Simulation summary

[r2SCAN+rVV10] AgRh₂Te₄ in Fd3̄m: interband ε2 (3 eV) = 11, interband ε2 (5 eV) = 5.6
[r2SCAN] Nb₅MoSb₂ in P4̄m2: interband ε2 (3 eV) = 24, interband ε2 (5 eV) = 10
[r2SCAN] CaNi₂Sn₂ in C2/m: interband ε2 (0.5 eV) = 63, interband ε2 (0.75 eV) = 43, interband ε2 (1 eV) = 30, interband ε2 (1.25 eV) = 21, interband ε2 (1.5 eV) = 15, interband ε2 (2 eV) = 8.4
[r2SCAN] Rh₂TaGe in Cmcm: interband ε2 (0.5 eV) = 29, interband ε2 (0.75 eV) = 25, interband ε2 (1 eV) = 23, interband ε2 (1.25 eV) = 23, interband ε2 (1.5 eV) = 20, interband ε2 (2 eV) = 21